Simulation summary

* Li4RhH6 (R-3c): r²SCAN unscreened plasma energy of free electrons 3.35 eV, lowest plasmon 2.25 eV, width of clear window above plasmon 0.86 eV, plasmonic quality −ε1/ε2 at 633 nm 3.4, sunlight absorbed by an opaque piece 50 %, daylight through a 10 nm film 94 %
* Y-Au-Zn compound YAu6Zn6 (Immm): r²SCAN unscreened plasma energy of free electrons 5.12 eV, least unscreened plasma energy over polarisations 4.66 eV, lowest plasmon 11.18 eV, plasmonic quality −ε1/ε2 at 633 nm 0.79, sunlight absorbed by an opaque piece 25 %, daylight through a 10 nm film 23 %
* gold gallium germanide Au5Ga2Ge2 (C2/m): r²SCAN unscreened plasma energy of free electrons 5.57 eV, least unscreened plasma energy over polarisations 4.93 eV, lowest plasmon 11.73 eV, plasmonic quality −ε1/ε2 at 633 nm 0.87, sunlight absorbed by an opaque piece 26 %, daylight through a 10 nm film 21 %
* Ti-Co-Ni compound Ti4Co5Ni (P4/mmm): r²SCAN unscreened plasma energy of free electrons 2.65 eV, least unscreened plasma energy over polarisations 1.79 eV, lowest plasmon 15.37 eV, sunlight absorbed by an opaque piece 46 %, daylight through a 10 nm film 17 %, width of hyperbolic range 0.00 eV
* lanthanum nickel arsenide LaNiAs (P-6m2): r²SCAN unscreened plasma energy of free electrons 2.19 eV, least unscreened plasma energy over polarisations 1.08 eV, lowest plasmon 14.06 eV, sunlight absorbed by an opaque piece 55 %, daylight through a 10 nm film 33 %, width of hyperbolic range 0.04 eV
* Nb4Ga2C (Fd-3m): r²SCAN unscreened plasma energy of free electrons 2.56 eV, lowest plasmon 19.49 eV, plasmonic quality −ε1/ε2 at 633 nm 0.01, sunlight absorbed by an opaque piece 42 %, daylight through a 10 nm film 22 %, mean interband ε2 from 800 to 2500 nm 43
* Sr-Hf-Pt compound SrHfPt2 (P4/mmm): r²SCAN unscreened plasma energy of free electrons 4.91 eV, least unscreened plasma energy over polarisations 3.98 eV, lowest plasmon 11.62 eV, plasmonic quality −ε1/ε2 at 633 nm 0.12, sunlight absorbed by an opaque piece 42 %, daylight through a 10 nm film 38 %
* BaTi3Bi4 (Fmmm): r²SCAN+rVV10 unscreened plasma energy of free electrons 2.30 eV, least unscreened plasma energy over polarisations 0.50 eV, lowest plasmon 13.05 eV, plasmonic quality −ε1/ε2 at 633 nm 0.00, sunlight absorbed by an opaque piece 48 %, daylight through a 10 nm film 29 %